Q: What does HSE06-D3(BJ)//r2SCAN+rVV10 give for the reaction [C5HF6O2]* + HfCl4 → Cl* + [C5HF6O2]HfCl3* at a full inhibitor layer of hexafluoroacetylacetone (enol) (bound by Hhfac + OH* → C5HO2F6* + H2O; 2.5 per nm²), less one molecule per cell, on a-HfO2 with a surface OH coverage of 6.7 per nm² (1.19 nm² of surface per supercell) (remark: not checked against measurements; in the adsorbed product the ligand only bridges to the surface; one patch of a glass that a learned potential made; the reference layer relaxed to a lower form)?
A: The final-state energy with products adsorbed, relative to reactants at infinite separation is -1.42 eV.